Formula  Space group  Method  Remark  Alloy formation enthalpy from the I-4m2 parent compounds In3P2As and In3P2Sb [meV atom⁻¹]
In6P4SbAs  C222  HSE06  doubtful: it includes the strain energy of another functional's geometry  2.640